crystal	space group	functional	remark	energy above hull [meV/atom]	density [g/cm³]	net moment without 4f moments [μB per formula unit]
Ho2 K2 S6 U1	#12	r2SCAN+rVV10	4f levels left out	19	4.58	0.00